crystal, space group, case, method, result
Ta2W2Mo, I4mm, -, EAM (force field), lowest optical-branch frequency at the BZ center (negative for an imaginary mode) 94.01 cm^-1
In2 Lu1 N4 Sc1, #139, pressure: 8 GPa, HSE, lowest optical-branch frequency at the BZ center (negative for an imaginary mode) 126.8 cm^-1
Al1 In3 P3 Sb1, #25, -, optB88-vdW, lowest optical-branch frequency at the BZ center (negative for an imaginary mode) 56.91 cm^-1
AuCuSi, F-43m, -, SevenNet-l3i5 (machine-learned potential), lowest optical-branch frequency at the BZ center (negative for an imaginary mode) 132.0 cm^-1
Al2 Ga1 Lu2 N5, #166, -, GGA-PBEsol, lowest optical-branch frequency at the BZ center (negative for an imaginary mode) 58.53 cm^-1; mean electronic dielectric constant ε∞ 8.017; orientationally averaged refractive index in the long-wavelength limit 2.831; birefringence (ne − no) -0.060
Ni3In, I4/mmm, -, HSE, lowest optical-branch frequency at the BZ center (negative for an imaginary mode) 154.6 cm^-1
Cd1 Hf1 O3, #63, in the unit cell of CaHfO₃, GGA-PBEsol, lowest optical-branch frequency at the BZ center (negative for an imaginary mode) 31.38 cm^-1
ZrC, P6/mmm, on the lattice of ZrO, r²SCAN, lowest optical-branch frequency at the BZ center (negative for an imaginary mode) 97.84 cm^-1
CdHgZn2Se4, P3m1, at 4 GPa, r²SCAN, lowest optical-branch frequency at the BZ center (negative for an imaginary mode) 10.79 cm^-1
Bi1 Br3, #12, -, rVV10, lowest optical-branch frequency at the BZ center (negative for an imaginary mode) 33.29 cm^-1
Mo1 Nb2 W3, #123, -, PET-MAD-S 1.6 (machine-learned potential), lowest optical-branch frequency at the BZ center (negative for an imaginary mode) 77.94 cm^-1
InAlAsSb, P-4m2, -, GGA-PBEsol, "lowest optical-branch frequency at the BZ center (negative for an imaginary mode) 36.58 cm^-1; average lattice thermal conductivity at 300 K 9.735 W/mK; lattice thermal conductivity perpendicular to the c axis at 300 K 11.31 W/mK; lattice thermal conductivity parallel to c (300 K) 6.578 W/mK; κl,avg (300 K, no isotope scattering) 9.789 W/mK"
AlB4N4P, R3m, +3.6% shear strain between [11-20] and [1-100], PET-OMat-S (machine-learned potential), lowest optical-branch frequency at the BZ center (negative for an imaginary mode) 150.7 cm^-1
Hf1 In1 Rh1 Ru1, #216, -, WC, lowest optical-branch frequency at the BZ center (negative for an imaginary mode) 152.9 cm^-1
Ag4 Pd4 Pt1, #139, "ε_[001] = -1%, uniaxial", PET-OMat-S (machine-learned potential), lowest optical-branch frequency at the BZ center (negative for an imaginary mode) 95.79 cm^-1
GaAlBSb3, Imm2, -, GGA-PBEsol, "lowest optical-branch frequency at the BZ center (negative for an imaginary mode) 51.17 cm^-1; average lattice thermal conductivity at 300 K 19.62 W/mK; κl,avg (300 K, no isotope scattering) 20.22 W/mK"
Hg1 O8 W2 Zn3, #1, "uniaxially strained by +2.4% along [001], zero transverse strain", GGA-PBEsol, lowest optical-branch frequency at the BZ center (negative for an imaginary mode) 28.97 cm^-1; mean electronic dielectric constant ε∞ 6.927; orientationally averaged refractive index in the long-wavelength limit 2.632
Ag3 Pd5, #65, "uniaxially strained by +1.6% along [010], zero transverse strain", r²SCAN, lowest optical-branch frequency at the BZ center (negative for an imaginary mode) 84.70 cm^-1
Mg2 Pd3 Sc1, #123, -, BEEF-vdW, lowest optical-branch frequency at the BZ center (negative for an imaginary mode) 81.20 cm^-1
As4 Mg1 Sn2 Zn1, #82, -, vdW-DF2, lowest optical-branch frequency at the BZ center (negative for an imaginary mode) 58.89 cm^-1
As3 P1 Se6, #6, -, rVV10, lowest optical-branch frequency at the BZ center (negative for an imaginary mode) 52.57 cm^-1
Ag1 Li1 Se4 Si1 Zn1, #82, -, PET-MAD-S 1.6+D3(BJ) (machine-learned potential), lowest optical-branch frequency at the BZ center (negative for an imaginary mode) 52.07 cm^-1
Al1 C1 Zr2, #166, -, PET-OMat-S (machine-learned potential), lowest optical-branch frequency at the BZ center (negative for an imaginary mode) 169.2 cm^-1
Ba1 Ga1 Li1 Ni1, #160, -, GGA-PBEsol, lowest optical-branch frequency at the BZ center (negative for an imaginary mode) 45.55 cm^-1